[r2SCAN] Zr2CO [R-3m, rhombohedral]: plasma frequency = 5.83 eV, rms Fermi velocity = 7.93 ×10⁵ m/s, resistivity times mean free path = 12.4 ×10⁻¹⁶ Ω m², lowest plasma frequency = 3.51 eV, highest plasma frequency = 6.69 eV, resistivity times mean free path along best axis = 9.60 ×10⁻¹⁶ Ω m²
[r2SCAN] Ni5Si2 [C2/c, monoclinic]: plasma frequency = 3.78 eV, rms Fermi velocity = 3.52 ×10⁵ m/s, resistivity times mean free path = 13.2 ×10⁻¹⁶ Ω m², lowest plasma frequency = 3.26 eV, highest plasma frequency = 4.16 eV, resistivity times mean free path along best axis = 10.4 ×10⁻¹⁶ Ω m²
[r2SCAN] Cu5Zn2Si [I4/mmm, tetragonal]: plasma frequency = 7.97 eV, rms Fermi velocity = 11.0 ×10⁵ m/s, resistivity times mean free path = 8.75 ×10⁻¹⁶ Ω m², lowest plasma frequency = 7.89 eV, highest plasma frequency = 8.00 eV, resistivity times mean free path along best axis = 8.62 ×10⁻¹⁶ Ω m²
[r2SCAN] ScFeIr [Imma, orthorhombic]: plasma frequency = 4.05 eV, rms Fermi velocity = 4.28 ×10⁵ m/s, resistivity times mean free path = 13.5 ×10⁻¹⁶ Ω m², lowest plasma frequency = 3.91 eV, highest plasma frequency = 4.28 eV, resistivity times mean free path along best axis = 11.3 ×10⁻¹⁶ Ω m²
[r2SCAN] AuSn2 [Pnnm, orthorhombic]: plasma frequency = 5.73 eV, rms Fermi velocity = 9.97 ×10⁵ m/s, resistivity times mean free path = 16.1 ×10⁻¹⁶ Ω m², lowest plasma frequency = 4.18 eV, highest plasma frequency = 6.64 eV, resistivity times mean free path along best axis = 11.8 ×10⁻¹⁶ Ω m²
[r2SCAN] Sc4CoPd2Ag [R-3m, rhombohedral]: plasma frequency = 2.87 eV, rms Fermi velocity = 3.31 ×10⁵ m/s, resistivity times mean free path = 21.2 ×10⁻¹⁶ Ω m², lowest plasma frequency = 2.10 eV, highest plasma frequency = 3.19 eV, resistivity times mean free path along best axis = 17.5 ×10⁻¹⁶ Ω m²
[r2SCAN] BaAg6Al4 [P-6m2, hexagonal]: plasma frequency = 5.17 eV, rms Fermi velocity = 7.02 ×10⁵ m/s, resistivity times mean free path = 14.1 ×10⁻¹⁶ Ω m², lowest plasma frequency = 4.65 eV, highest plasma frequency = 6.07 eV, resistivity times mean free path along best axis = 10.6 ×10⁻¹⁶ Ω m²
[r2SCAN] Pt3CuGa [C2/c, monoclinic]: plasma frequency = 5.24 eV, rms Fermi velocity = 6.02 ×10⁵ m/s, resistivity times mean free path = 11.9 ×10⁻¹⁶ Ω m², lowest plasma frequency = 4.38 eV, highest plasma frequency = 6.05 eV, resistivity times mean free path along best axis = 9.61 ×10⁻¹⁶ Ω m²